DFT results

DFT (r2SCAN) gives Pt$_5$Pd in P4/mmm a lattice parameter a of 2.784 angstrom, a length of lattice vector c of 11.77 angstrom, a density of 19.69 g/cm³, a mean nearest-neighbour distance of 2.777 angstrom and a minimum nearest-neighbour distance of 2.771 angstrom.
DFT (PBEsol) gives Zn substituting for Ni (site 2 of 3) in MnFe$_3$PtNi$_3$ in Imm2 (16.7% Zn doping) a lattice parameter a of 3.584 angstrom, a b-axis lattice constant of 3.577 angstrom, a length of lattice vector c of 14.55 angstrom, an avg. dopant–NN distance (12 neighbors) of 2.532 angstrom and a ΔV/V (per-atom volumes) of 1.567 %.
DFT (r2SCAN) gives As substituting for S (site 4 of 4) in Y$_2$MnS$_4$ in Cmc2$_1$ (substitution level 1/16) (remark: not the ground state) a lattice parameter a of 3.799 angstrom, a b-axis lattice constant of 12.36 angstrom, a length of lattice vector c of 12.89 angstrom, an avg. dopant–NN distance (4 neighbors) of 2.739 angstrom and a ΔV/V (per-atom volumes) of 0.220 %.
DFT (r2SCAN) gives SrCuP in P$\bar{6}$m2 a lattice parameter a of 4.073 angstrom and a length of lattice vector c of 4.336 angstrom.
r2SCAN+D3(BJ) gives Fe substituting for Mo (site 3 of 4) in WMo4S8Se2 in Cm (1 in 12) a lattice parameter a of 5.530 angstrom, a b-axis lattice constant of 3.192 angstrom, a length of lattice vector c of 31.16 angstrom, an avg. dopant–NN distance (6 neighbors) of 2.380 angstrom and a ΔV/V (per-atom volumes) of -0.322 %.
DFT (r2SCAN) gives S substituting for Se (next to 2 Al) in LaAlSe$_3$ in C2/m (substitution level 1/18) a lattice parameter a of 12.73 angstrom, a b-axis lattice constant of 9.214 angstrom, a length of lattice vector c of 4.507 angstrom, an avg. dopant–NN distance (2 neighbors) of 2.303 angstrom and a ΔV/V (per-atom volumes) of -0.765 %.
DFT (r2SCAN) gives face-centered cubic palladium a lattice parameter a of 3.911 angstrom. Measurements on Pd (Fm-3m) find a = 3.882 Å (fcc, 293 K).
DFT (r2SCAN) gives Pb$_2$Sn$_2$S$_3$Te in P$\bar{1}$ a lattice parameter a of 4.267 angstrom, a b-axis lattice constant of 7.355 angstrom, a length of lattice vector c of 7.407 angstrom, a density of 6.628 g/cm³, a mean nearest-neighbour distance of 2.969 angstrom and a minimum nearest-neighbour distance of 2.924 angstrom.
hybrid DFT (HSE06) predicts that BiGa2AlN4 in Ama2 has a lattice parameter a of 6.715 angstrom, a b-axis lattice constant of 6.697 angstrom, a length of lattice vector c of 9.257 angstrom, a density of 6.884 g/cm³, a mean nearest-neighbour distance of 1.987 angstrom and an average nearest-neighbor distance around Bi (CN = 4) of 2.314 angstrom.
DFT (r2SCAN) predicts that V substituting for Ge in Sc5Ge3 in P63/mcm (1 in 12) has a lattice parameter a of 7.968 angstrom, a length of lattice vector c of 5.876 angstrom, an avg. dopant–NN distance (11 neighbors) of 2.975 angstrom and a ΔV/V (per-atom volumes) of 0.754 %.
DFT (r2SCAN) gives SrIrCoO$_6$ in P312 a lattice parameter a of 5.050 angstrom and a length of lattice vector c of 5.285 angstrom.
hybrid DFT (HSE06) predicts that In$_6$PAs$_5$ in R3 has a lattice parameter a of 7.419 angstrom, a length of lattice vector c of 21.10 angstrom, a density of 5.421 g/cm³, a mean nearest-neighbour distance of 2.607 angstrom and an average nearest-neighbor distance around In (CN = 4) of 2.628 angstrom.
DFT (r2SCAN) predicts that Co substituting for Pt (next to 4 Mg and 8 Pt) in MgPt$_6$Bi in P4/mmm (substitution level 1/24) has a lattice parameter a of 4.002 angstrom, a length of lattice vector c of 8.123 angstrom, an avg. dopant–NN distance (12 neighbors) of 2.754 angstrom and a ΔV/V (per-atom volumes) of -0.423 %.
r2SCAN+D3(BJ) predicts that HfSn$_3$S$_6$Se$_2$ in P3m1 has a lattice parameter a of 3.690 angstrom and a length of lattice vector c of 24.10 angstrom.
DFT (r2SCAN) predicts that Sr substituting for Cs in Cs$_2$KNiF$_6$ in Fm$\bar{3}$m (substitution level 1/8) has a lattice parameter a of 8.908 angstrom and a ΔV/V (per-atom volumes) of -0.268 %.
DFT (PBEsol) predicts that Fe$_2$Co$_2$Pd$_3$Ni in P2/m has a lattice parameter a of 4.516 angstrom, a b-axis lattice constant of 2.605 angstrom and a length of lattice vector c of 8.576 angstrom.